First-principles data

When H3SBr (R3m) (+1.5% uniaxial deformation along [1-100]) is calculated with r²SCAN+D3(BJ) (remark: doubtful: it relaxed to a cell whose proportions differ from the given one's by over 8%), the computed electronic band gap is 4.78 eV.

We ran DFT-PBEsol on Mg3HgS4 (P-43m) (biaxially strained by +2% in the (110) plane) and found that its strain energy per atom is 5.090 meV/atom and its average of the two in-plane principal stresses (tension taken as positive) is 1.807 GPa.

When LaCuAl3 (I4mm) is calculated with DFT-PBEsol (remark: without LO-TO splitting), the ω_max(Γ) is 334 cm⁻¹.

When Nb2PdNiZn2In2 (P-4m2) is calculated with DFT-r2SCAN (remark: without LO-TO splitting), the ω_max(Γ) is 226 cm⁻¹.

We ran HSEsol on InGaSb2P4 (Amm2) and found that its density of states within about 0.4 eV of the Fermi energy is 0.214 states/eV per atom.

We ran HSEsol on LaPdGa2Si (Imm2) and found that its density of states within about 0.2 eV of the Fermi energy is 0.191 states/eV per atom.

We ran DFT-PBEsol on BaCu2B2 (I4/mmm) and found that its elastic stiffness c33 is 123.5 GPa, its elastic stiffness c44 is 35.25 GPa, its intraband plasma frequency ωp (isotropic average) is 5.470 eV, its ωp (basal plane) is 6.019 eV, its intraband plasma energy for polarisation parallel to the c axis is 4.161 eV and its mean ρ0 × λ over crystal directions is 12.42 10⁻¹⁶ Ω m².

We ran DFT-PBEsol on CsNaCdS2 (I-4m2) and found that its average volume per atom is 27.0 Å³/atom.

We ran DFT-HSE06 on LuScB4 (Pmmm) (remark: doubtful) and found that its highest zone-center phonon frequency of the computed cell is 804.1 cm⁻¹.

We ran DFT-HSE06 on CaHgZn2Te4 (I-4) and found that its average volume per atom is 34.0 Å³/atom.

We ran DFT-r2SCAN on Al (aluminium) (Fm-3m) ([001], [110] shear strain component = +2.25%) and found that its computed electronic band gap is 0.00 eV. In the lab, unstrained Al (Fm-3m) shows a band gap of 0 eV (a metal, no gap).

We ran DFT-PBEsol on MgSnO3 (magnesium metastannate) (C2/m) (remark: without LO-TO splitting) and found that its ω_max(Γ) is 679 cm⁻¹.

When rock-salt LaO (Fm-3m) (+3% biaxial strain in the (001) plane) is calculated with DFT-PBEsol, the electron-phonon resistivity at 300 K is 18.6 μΩ·cm. In the lab, unstrained LaO (NaCl type, Fm-3m) shows a resistivity of 270 μΩ cm (300 K).

When CaAg2Ga4 (I4/mmm) is calculated with DFT-HSE06, the formation energy per atom is -0.15 eV/atom.

When Ge3Si (P3m1) (+2% (0001) biaxial strain, out-of-plane dimension fixed) is calculated with Tersoff (force field), the strain energy per atom is 10.83 meV/atom and the average of the two in-plane principal stresses (tension taken as positive) is 3.785 GPa.

We ran DFT-PBEsol on Mg4ZnS5 (R3m) and found that its computed smallest valence-to-conduction band gap at the same k-point is 2.619 eV.